| formula | space group | case | theory | remark | result |
|---|---|---|---|---|---|
| dissociation step *SiFN(CH₃)₂ → *N(CH₃)₂ + *SiF on the (100) facet of CoSi terminated by both Co and Si | - | - | harmonic transition-state theory on optB88-vdW//rev-vdW-DF2 | the same calculation in rev-vdW-DF2 missed its lab check on barriers | log10 of the forward rate constant in s⁻¹ (200 °C) 3.0; log10 of the forward rate constant in s⁻¹ (300 °C) 4.8; log10 of the forward rate constant in s⁻¹ (400 °C) 6.1; log10 of the backward rate constant in s⁻¹ (300 °C, per site at unit coverages) 7.2 |
| V lattice-matched in-plane to an Pd(100) substrate | - | - | GGA-PBEsol | the same calculation in r2SCAN+rVV10 missed its lab check on wetting; the program warned about an electronic state | binding energy per atom of the first monolayer against free atoms (positive if bound) 5.60 eV |
| amorphous indium gallium zinc oxide with an atomic ratio of In:Ga:Zn = 4:1:1 | - | O atom (bonded to 4 In; 2.74 Å from the defect) at an O vacancy holding one H (charge -1; as H on metal; the missing O was bonded to 2 In and 1 Ga; nearest metals In at 1.7 Å, In at 1.8 Å, In at 2.1 Å, In at 3.0 Å and In at 3.6 Å) | r²SCAN | not checked against measurements; a learned potential made the glass; it may ionize in a larger cell; metals trap two of the electrons, and in HSE06 such forms are almost never as stable as charge +1; without the cell's charged background, about 0.2 eV higher per unit of positive charge; with the core hole its sign may differ | initial-state O 1s binding-energy shift (relative to its element's mean in the defect-free film) 0.29 eV; initial-state O 1s binding-energy shift (relative to the same atom without the defect) -0.02 eV |
| antipolar orthorhombic (Pbca) ZrO2 with Gd on 3.12% of the cation sites and Nb on 3.12% of the cation sites | - | stress-free, one quasi-random Zr30GdNbO64 cell | r2SCAN+rVV10 | - | effective coordination number of O 3.4; mean bond length of O 2.146 Å |
| reaction Ni(CH2CHCH2)Cp(g) + SiH3CH3(g) → NiSi(s) + 9/5 CpH(g) + 13/5 H2(g) | - | - | ωB97M-V with measured sublimation enthalpies and rev-vdW-DF2's formation energy of the solid | this method missed its lab check | reaction enthalpy at 298 K -1.14 eV |
| methylated amorphous SiO2 (a model of SiOCH), with 2.8 Si-CH3 and 1.4 OH per nm² | - | tris(acetylacetonato)ruthenium adsorbed on a full inhibitor layer of (dimethylamino)trimethylsilane (bound by SiMe3(NMe2) + H* → SiC3H9* + C2H7N; 0.7 per nm²), 1.45 nm² cell | HSE06-D3(BJ)//r2SCAN+rVV10 | not checked against measurements; crowded by its periodic images; one patch of a glass that a learned potential made; the slab may have a lower form | molecular adsorption energy (negative if bound) -1.25 eV |
| the gas-phase dissociative ionization e⁻ + VBr → V + Br⁺ + 2 e⁻ | - | - | r2SCAN-D4//ωB97X-D3(BJ) | not checked against measurements; includes a large, rough spin-orbit shift; a ground state's spin is unsure | thermochemical threshold energy at 0 K 16.16 eV |
| monoclinic HfO₂ | No. 14 | pair made of Sn at the Hf position and F at an interstitial site, charge -1, atom: O with 2 Hf at 2.04 to 2.05 Å and 1 Sn at 2.15 Å, 2.2 Å from the defect | r2SCAN ΔSCF | such values missed their lab check | core-level O 1s binding-energy shift (relative to the same site in the perfect crystal) -0.35 eV; core-level O 1s binding-energy shift (relative to the mean over O's sites in the perfect crystal) -0.59 eV; initial-state part of the O 1s shift (relative to the same site in the perfect crystal) -0.31 eV; final-state (screening) part of the O 1s shift (relative to the same site in the perfect crystal) -0.04 eV |
| sapphire (Al₂O₃) | - | C at the O position, charge +2, atom: O with 1 C at 1.60 Å and 3 Al at 1.91 to 1.98 Å, 1.6 Å from the defect | r2SCAN ΔSCF | such values missed their lab check | core-level O 1s binding-energy shift (relative to the perfect crystal) 2.17 eV; initial-state part of the O 1s shift (relative to the perfect crystal) 2.73 eV; final-state (screening) part of the O 1s shift (relative to the perfect crystal) -0.56 eV |
| one Al atom on free-standing monolayer h-BN with a six-atom hole (one ring) | - | - | r2SCAN+rVV10 | not checked against measurements; the atom falls into the opening, which then holds it; leaving the opening costs more | barrier to pass through the sheet from where it lands 0.00 eV |
| wet-chemical Si-Si bond oxidation by aqueous peracetic acid in a Si(SiH₃)₂F-SiH₃ cluster representing silicon | - | stepwise oxidation mechanism, 3 additional explicit waters, etchant concentration 1 mol/L | PBE0-D3(BJ)/SMD//B3LYP-D4 | this method missed its lab check; the change with temperature is unreliable | log10 of the Eyring rate per bond in s⁻¹ (80 °C, 1 mol/L of etchant) 1.1 |
| (2×1)-reconstructed Si(100) surface with each dimer atom capped by a single H | - | band of the skeletal bend at N bonded to two C and Si (mixed with the motion of the slab's own bonds; one mode per cell) at the reacting site after the step Si-H* + Hf(NEtMe)4 → Si-NEtMe* + HfH(NEtMe)3, simulation cell of 1.2 nm² | GGA-PBEsol | not checked against measurements; the product may have lower forms; less sure, as it couples to atoms that were held; rough, from few k-points | infrared intensity (per cell, summed over both in-plane directions) 28 km/mol |
| near-interface carbon interstitial in SiO₂/4H-SiC(112̄0) | - | a-SiO₂, distance to interface 1 = 0.9 Å, q = +2: bonds to 1 C + 2 Si, q = -2: bonds to 1 C + 2 Si | TASK | one site in one model; includes a wider rearrangement of the stack; the defect moves or rebonds away from this site; the same calculation in HSE06 missed its lab check | effective correlation energy U (charge 0) 1.71 eV |
| rutile (TiO₂) | - | W at the Ti position, charge +1, spin 1/2, about D2h symmetry, nucleus: O with 3 Ti at 1.94 to 1.96 Å, 5.44 Å from the atom with the most spin, mean of 4 alike | HSE | - | isotropic ¹⁷O hyperfine coupling a -2.47 MHz; axial ¹⁷O hyperfine coupling b (A∥ = a + 2b) 0.10 MHz; quadrupole coupling eQVzz/h of ¹⁷O 1.64 MHz; field-gradient asymmetry η 0.78; net spin on the atom (in its Voronoi cell) 0.000 electrons; net p spin on the atom (in its PAW sphere) -0.001 electrons |
| gallium nitride GaN | No. 186 | periodically ordered alloy containing 1 Al_Ga per 4 Ga lattice sites, hexagonal wurtzite, P3m1-symmetric Ga₃AlN₄ cell with no net charge, containing pure Al (0001) atomic layers | GGA-PBEsol | - | mean lattice constant a (of the host's cell) 3.167 Å; mean lattice constant c (of the host's cell) 5.146 Å |
| V_O with added F near the a-HfO₂/a-SiO₂ interface | - | in the amorphous HfO₂, 0.3 Å away from interface 1 | r²SCAN | one site in one model; a lower structure may be missing; its depth differs with its charge; not checked against measurements | binding energy (positive if bound) relative to a free F atom (Fermi level at the VBM of amorphous HfO2) 3.99 eV; binding energy (positive if bound) relative to a free F atom (Fermi level at mid-gap of amorphous HfO2) 6.21 eV |
| gaseous InMe2(Me-amd)⁺ | - | doublet, cation of: (N,N'-dimethylacetamidinato)dimethylindium | ωB97X-D3(BJ) | - | In-C distance (center to ligand) 2.108 Å; In-N distance (center to ligand) 2.383 Å; C-In-C angle 150 degrees; C-In-N angle 103 degrees; N-In-N angle 55 degrees |
| Si–O bond cleavage in Si(OH)₃-OSiH₃ (a cluster model of SiO₂) by H₂PO₄⁻ in aqueous solution | - | 3 extra explicit H2O, [etchant] = 1 M, associative pathway | ωB97M-V/SMD//B3LYP-D4 | this method missed its lab check; the change with temperature is unreliable | Gibbs energy barrier at 80 °C (largest rise from the reactants or any minimum reached first) 73.6 kJ/mol; log10 of the Eyring rate per bond in s⁻¹ (80 °C, 1 mol/L of etchant) 2.0; Gibbs energy barrier at 160 °C (largest rise from the reactants or any minimum reached first) 90.9 kJ/mol; log10 of the Eyring rate per bond in s⁻¹ (160 °C, 1 mol/L of etchant) 2.0 |
| Si₃N₄-covered Si(001) | - | Si atom (bonded to 2 N at 1.65 to 1.77 Å and 2 Si at 2.38 to 2.40 Å; 1.6 Å from the defect's centre; 1.0 Å into the Si from the interface) at an N dangling bond (backed by two Si) (charge -1; 0.3 Å into the amorphous Si3N4 from the interface) in a stack | HSE06 ΔSCF | atoms' shifts narrowly missed their lab check; one small model of the interface; the frozen core made Si's shifts 12% too large in test molecules | core-level Si 2p binding-energy shift (relative to the same atom without the defect) -1.02 eV |
| a single Cu adatom on two layers of pseudomorphic Ag on Mo(110) | - | - | transition-state theory on RPBE with r2SCAN+rVV10's prefactor | not checked against measurements; probably depends on the cell's size; the added element's arrangement is assumed | rate per path of hopping in the easiest direction (25 °C) 5.7e+09 s⁻¹; rate per path of hopping in the easiest direction (100 °C) 2e+10 s⁻¹; rate per path of hopping in the easiest direction (250 °C) 8.5e+10 s⁻¹ |
| wurtzite-structure GaN alloyed with Sc at 50% cation-site occupancy, Sc atoms filling entire columns along c | - | no external stress, supercell composition Ga₂₄Sc₂₄N₄₈, one polar domain | DFT-LDA | the same calculation in r2SCAN+rVV10 missed its lab check | piezoelectric constant d33 35.6 pm/V; piezoelectric constant d31 -12.8 pm/V; piezoelectric constant d15 -2.9 pm/V; piezoelectric constant d33,f of a clamped film (along c) 14.96 pm/V |
| NH/Rh(111) | - | A = 1.01 nm² | r2SCAN+rVV10//rev-vdW-DF2 | the surface itself rearranges; the slab's lower magnetic state isn't used | mean formation energy per adsorbate (11.9 per nm², against NH3(g) and H2(g)) 0.42 eV; mean formation energy per adsorbate (12.9 per nm², against NH3(g) and H2(g)) 0.50 eV |
| gas-phase reaction GaH2(NHMe) → GaH3 + HN=CH2 | - | - | PBE0-D3(BJ) | - | magnitude of the transition state's imaginary frequency 591 cm-1; C-H distance in the transition state (breaking bond) 1.767 Å; Ga-N distance in the transition state (breaking bond) 2.087 Å; Ga-H distance in the transition state (forming bond) 1.673 Å |
| Al | No. 225 | Al-site Li at the energy barrier top for 1/6[112̄] shear on (111) | r²SCAN | - | distance from Li to its nearest atom (on the site nearest the fault plane) 2.766 Å; distance from Li to its nearest atom (far from the fault) 2.814 Å; relaxation volume (far from the fault) 0.1 Å³ |
| an isolated pair of neutral Al and La atoms | - | lowest electronic state found, classical scattering by the repulsive part of the potential, by centre-of-mass energy | scalar-relativistic CCSD(T) | not checked against measurements; a point of its curve is missing | momentum-transfer cross section (at 3000 eV) 0.584 Å² |
| SiIOC(CH₃)(CHC(CH₃)(O))* → acac* + SiI* on the Si-terminated (011) surface of MnP-type RhSi (b < a < c) | - | acac: acetylacetonate | rev-vdW-DF2 | not checked against measurements | reaction energy (each species adsorbed separately) 0.97 eV |
| SiBrI₂(a) → SiBrI(a) + I(a) on the Si-terminated (111) face of TiSi₂, Strukturbericht C54 | - | - | harmonic transition-state theory on r2SCAN+rVV10//rev-vdW-DF2 | the same calculation in rev-vdW-DF2 missed its lab check on barriers | log10 of the forward rate constant in s⁻¹ (200 °C) 11.6; log10 of the forward rate constant in s⁻¹ (300 °C) 11.7; log10 of the forward rate constant in s⁻¹ (400 °C) 11.8; log10 of the backward rate constant in s⁻¹ (300 °C, per site at unit coverages) 9.7 |
| amorphous indium gallium zinc oxide with an atomic ratio of In:Ga:Zn = 10:1:1 | - | In atom (neighbours O at 2.11, 2.16, 2.17, 2.17 and 2.23 Å; H at 2.00 Å; nearest metal In at 3.19 Å; 2.0 Å from the defect) at an O vacancy holding two H (charge 0; as two H on metals; the missing O was bonded to 4 In; nearest metals In at 2.1 Å, In at 2.2 Å, In at 2.3 Å, In at 2.3 Å and In at 3.4 Å) | HSE06 on r2SCAN geometries | such values missed their lab check, which had only other elements; a learned potential made the glass | quadrupole coupling C_Q of ¹¹⁵In 82 MHz; field-gradient asymmetry η 0.59 |
| cubic Sc₂O₃ | - | Cr at the Sc position, Wyckoff 8a site with 6 O neighbours, mean distance 2.12 Å, chemical potentials set to the elemental phases | rev-vdW-DF2 with HSE06 band edges | not checked against measurements | formation energy with Fermi level in mid gap 4.27 eV; most stable charge with Fermi level in mid gap 0.00 e |
| gas-phase reaction GeCl3(dmae) → GeCl3 + dmae | - | dmae: 2-dimethylaminoethoxo | PBE0-D3(BJ) | not checked against measurements | bond dissociation enthalpy at 298 K 338.7 kJ/mol; reaction entropy at 298 K and 1 bar 220 J/(mol K) |
| amorphous In-Ga-Zn oxide (In:Ga:Zn = 1:2:1) | - | O atom (of a hydroxyl; neighbours Ga at 1.87 Å (which has 4 O), In at 2.21 Å (6 O), Zn at 2.30 Å (5 O); H at 0.977 Å; 0.98 Å from the defect) at interstitial H (charge +1; as a hydroxyl; nearest metals Ga at 2.4 Å, Zn at 2.7 Å, In at 2.7 Å, Ga at 2.8 Å and In at 3.0 Å) | r²SCAN | not checked against measurements; a learned potential made the glass; without the cell's charged background, about 0.2 eV higher per unit of positive charge; with the core hole its sign may differ | initial-state O 1s binding-energy shift (relative to its element's mean in the defect-free film) 1.60 eV; initial-state O 1s binding-energy shift (relative to the same atom without the defect) 2.00 eV |
| Ru(Me-amd)2 adsorbed on Ru(0001) | - | Me-amd: N,N'-dimethylacetamidinate | rev-vdW-DF2 | this method missed its lab check | formation energy (against Ru(s), CH4(g), NH3(g) and H2(g)) 6.48 eV |